PBE+D3 run on C1 Na6 Te1 (Pmmm) (remark: doubtful: it includes the strain energy of another functional's geometry) finished: formation energy per atom = 0.22 eV/atom
GGA-PBE run on Al2 Co1 Cu1 (P4/mmm), at 6 GPa finished: N(E) within ~0.2 eV of EF = 0.433 states/eV per atom, Fermi velocity averaged over the Fermi surface = 4.980 10⁵ m/s, degree of spin polarisation around EF = 5.59 %
DFT-LDA run on Mg2 S3 Se1 Zn2 (P3m1) (remark: doubtful: it includes the strain energy of another functional's geometry) finished: formation energy per atom = -1.10 eV/atom
HSE run on Cd1 Hg1 Mn2 S4 (P3m1), lattice fixed to that of CdHgZn2S4 finished: largest on-site spin moment = 4.288 μB
DFT-LDA run on O6 Si1 Te2 (P21/c) finished: conduction-band effective mass = 0.90 m₀
HSE run on Ti3S5Se (P3m1) finished: calculated energy band gap = 0.00 eV
MACE-MPA-0 (machine-learned potential) run on O6 Si2 Sn1 (C222) finished: cell volume per atom = 16.5 Å3/atom
GGA-PBEsol run on ordered Hf0.5Zr0.5Se2 (R-3m), under biaxial strain of +1.5% in the (0001) plane finished: relative change in the (0001) interplanar spacing = -0.889 %
DFT-LDA run on zinc-blende SiGe (F-43m) finished: static εr = 14.9
PBE0@PBE run on C6 Pb1 Si5 (P3m1) finished: calculated energy band gap = 1.71 eV
DFT-LDA run on Al2PdAu (Fm-3m), on the lattice of Li2PdAu finished: N(E) within ~0.2 eV of EF = 0.191 states/eV per atom, Hill-averaged shear modulus GH = 68.52 GPa, VRH-averaged elastic modulus E = 190.9 GPa, elastic stiffness coefficient c11 = 333.5 GPa, elastic stiffness coefficient c12 = 278.5 GPa, elastic stiffness coefficient c44 = 124.1 GPa
GGA-PBE run on C2 Nb3 V1 (P3m1), [0001], [11-20] shear strain component = +3.6% finished: frequency of the lowest Γ-point optical mode (negative values denote imaginary frequencies) = 46.50 cm^-1